[DFT (r2SCAN)] BiRhS (P213, no. 198): electrons per atom (filled shells, S 3p) = 4.5, band centre from the valence band top (filled shells, S 3p) = -3.97 eV
[DFT (r2SCAN)] RbLiSO4 (P21/c, no. 14): energy above hull = 0.0 meV/atom, cohesive energy = 4.43 eV/atom, density = 2.98 g/cm³
[r2SCAN + SOC] C11H11NO2 (P21, no. 4): valence spin splitting = 0.00 meV, conduction spin splitting = 0.00 meV
[r2SCAN+rVV10] C19H16N2O2 (P-1): mean Bader basin volume (C) = 10.2 Å³, mean Bader basin volume (H) = 6.4 Å³, mean Bader basin volume (O) = 16.2 Å³, mean Bader basin volume (N) = 13.5 Å³
[DFT (r2SCAN)] V6WCr2 (P-1, no. 2): energy of formation = 0.0 eV per atom
[DFT (r2SCAN)] Ni3Pt2Au (P4/mmm): energy of formation = 0.0 eV per atom
[DFT (r2SCAN)] La3Mg4 (I4/mmm, no. 139): reflectance (450 nm) = 66 %, reflectance (550 nm) = 71 %, reflectance (633 nm) = 69 %, reflectance (650 nm) = 69 %
[DFT (r2SCAN)] Rb2AmP4O12 (I-4, no. 82): electrons per atom (filled shells, Rb 4p) = 6.0, band centre from the valence band top (filled shells, Rb 4p) = -13.31 eV, electrons per atom (filled shells, Am 6d) = 0.8, band centre from the valence band top (filled shells, Am 6d) = -8.05 eV, electrons per atom (filled shells, Am 5f) = 7.0, band centre from the valence band top (filled shells, Am 5f) = -0.12 eV
[r2SCAN+rVV10] C6H2N3O7Tl (P21/c, no. 14): electrons per atom (filled shells, Tl 6s) = 1.9, band centre from the valence band top (filled shells, Tl 6s) = -2.30 eV, electrons per atom (filled shells, Tl 6p) = 0.5, band centre from the valence band top (filled shells, Tl 6p) = -4.97 eV, electrons per atom (filled shells, C 2p) = 2.5, band centre from the valence band top (filled shells, C 2p) = -5.14 eV
[r2SCAN+rVV10] Rb2Al2Sb3 (C2/m, no. 12), 121Sb Mössbauer spectrum: mean isomer shift against InSb = 0.33 mm/s
[DFT (r2SCAN)] Hf4ZnC2N (R-3m, no. 166): plasma frequency = 3.11 eV, rms Fermi velocity = 4.91 ×10⁵ m/s, resistivity times mean free path = 26.1 ×10⁻¹⁶ Ω m², lowest plasma frequency = 2.49 eV, highest plasma frequency = 3.37 eV, resistivity times mean free path along best axis = 22.4 ×10⁻¹⁶ Ω m²
[DFT (r2SCAN)] LiNbRhIn (F-43m): energy above hull = 0.0 meV/atom, cohesive energy = 4.41 eV/atom, density = 8.39 g/cm³